Calculated properties

r2SCAN predicts that ordered HgSe₀.₂₅Te₀.₇₅ (Pmm2) has a density of 7.729 g/cm³, a mean distance to the nearest neighbour of 2.767 Å, a lattice constant a of 4.582 Å, a lattice constant b of 9.175 Å, a lattice constant c of 6.459 Å and a mean distance from the Hg site to its 4 nearest neighbours of 2.806 Å.
PBEsol predicts that AgCl₆Cs₂Ir (P-3m1) has a formation energy of -1.19 eV per atom.
PET-OMAD-S+D3(BJ) (machine-learned potential) predicts that BaCdOTe (P63mc) (remark: without LO-TO splitting) has a highest zone-center phonon frequency of 499 cm⁻¹.
MS1 predicts that ordered Ga₀.₅Al₁.₅NSb (P3m1) (remark: doubtful: it relaxed to a cell whose proportions differ from the given one's by over 8%) has a theoretical band gap of 0.00 eV.
PBEsol predicts that TiNbPtAl5 (Pmm2) has a formation energy of -0.53 eV per atom.
optB86b-vdW gives CuHfRuSi₂ (I-4m2) a density of states within about 0.2 eV of the Fermi level of 0.649 states/eV per atom.
MACE-MPA-0 (machine-learned potential) gives MoNbV₆ (Amm2) (remark: without LO-TO splitting) a highest zone-center phonon frequency of 274 cm⁻¹.
PBEsol predicts that Mn₃NbRu₃Ta₂Ti₃ (Cmm2) has a density of states within about 0.4 eV of the Fermi level of 0.349 states/eV per atom.
LDA gives Mn₃Si (Pm-3m) (remark: doubtful: it includes the strain energy of another functional's geometry) a formation energy of -0.09 eV per atom. In the lab, Mn3Si (Fm-3m) shows a formation enthalpy of -103 kJ/mol, or -0.268 eV/atom (298 K).
HSE06 gives AsCu₃Te₄ (P-43m) (at 0.5 GPa) a density of states within about 0.2 eV of the Fermi level of 0.223 states/eV per atom.
r2SCAN+SOC gives NiCu2 (I4/mmm) a density of states within about 0.2 eV of the Fermi level of 0.608 states/eV per atom.
PBEsol predicts that H₆PdSr (R-3m) (uniaxially strained by -0.75% along [0001]) (remark: without LO-TO splitting) has a highest zone-center phonon frequency of 1973 cm⁻¹.
PBEsol predicts that AgAl₂Br₈Cu (C2) (remark: doubtful: it relaxed to a cell whose proportions differ from the given one's by over 8%) has a hole mass (harmonic mean over directions) of 3.400 m_e, a shear modulus (Hill average) of 4.85 GPa, a Young's modulus (Hill average) of 12.06 GPa, a highest zone-centre vibration of the computed cell of 400.1 cm⁻¹, a Poisson's ratio (Hill average) of 0.244 and a longitudinal speed of sound in a polycrystal of 1.911 km/s.
PBEsol predicts that CNNbTa (Imm2) (remark: without LO-TO splitting) has a highest zone-center phonon frequency of 630 cm⁻¹.
HSE06 gives In5AlN6 (Cmmm) a formation energy of 0.12 eV per atom.
r2SCAN+rVV10 predicts that Cl₄GaSeTa (C2) (uniaxially strained by -2% along [100]) has a lowest optical phonon at the zone centre (negative if imaginary) of -26.74 cm⁻¹.
r2SCAN gives InNa₃O₆Tl₂ (C2/m) a theoretical smallest direct gap of 1.484 eV.
PBEsol gives ordered Mg₀.₅Cd₀.₅O (I-42d) (at 12 GPa) (remark: without LO-TO splitting) a highest zone-center phonon frequency of 624 cm⁻¹.
PET-OMat-S (machine-learned potential) gives Cd₃S₂Te (C2) a formation energy of -0.45 eV per atom.
PET-OMat-S (machine-learned potential) gives Al₆CoIr₂Ti₃ (Cmmm) a volume of 14.8 Å³ per atom.
PBEsol predicts that ordered Ba₀.₅SrCa₁.₅SiCl₂ (C2) (remark: doubtful: it relaxed to a cell whose proportions differ from the given one's by over 8%) has a shear modulus (Hill average) of 15.88 GPa, a Young's modulus (Hill average) of 39.58 GPa, a highest zone-centre vibration of the computed cell of 281.1 cm⁻¹, an energy of mixing from Ba2SrSiCl2 and SrCa2SiCl2 in the Immm structure of 9.035 meV/atom, a Poisson's ratio (Hill average) of 0.246 and a longitudinal speed of sound in a polycrystal of 3.925 km/s.
r2SCAN gives O₈PbSiSn₂ (Cmm2) a density of 7.327 g/cm³, a mean distance to the nearest neighbour of 1.912 Å, a lattice constant a of 6.582 Å, a lattice constant b of 6.622 Å, a lattice constant c of 6.247 Å and a mean distance from the Pb site to its 6 nearest neighbours of 2.141 Å.
HSE12 gives BC₂Zn₂ (I4/mmm) a volume of 10.7 Å³ per atom.
PBEsol gives ordered Cd₀.₅Hg₀.₅S (I-42d) a volume of 25.0 Å³ per atom.
OFR2 gives HfW (Fd-3m) a density of states within about 0.2 eV of the Fermi level of 1.081 states/eV per atom and a mean Fermi velocity of 5.451 10⁵ m/s.
r2SCAN+rVV10 gives ordered Zr₃Se₁.₅S₀.₅ (Amm2) a volume of 21.0 Å³ per atom.
PBEsol predicts that Cl₄HgPbTl₂ (C2/m) has a bulk modulus of 19 GPa.
r2SCAN gives Ca₆O₂Se₃ (C2/m) ((001) plane strained biaxially by +1%, remaining dimensions unchanged) a lowest optical phonon at the zone centre (negative if imaginary) of 47.99 cm⁻¹.
SevenNet-l3i5+D3(BJ) (machine-learned potential) predicts that AlInNb2O8 (P2) has a volume of 11.3 Å³ per atom.
PBEsol gives Li2AgAs (P63/mmc) a formation energy of -0.49 eV per atom.
r2SCAN predicts that Hf₃Ni₂Ta (Fmm2) has an electron-phonon coupling constant λ of 0.471 and an electrons' mean free path at 300 K of 2.554 nm.
r2SCAN gives BaO₄PtRb₂ (I-4m2) a formation energy of -1.53 eV per atom.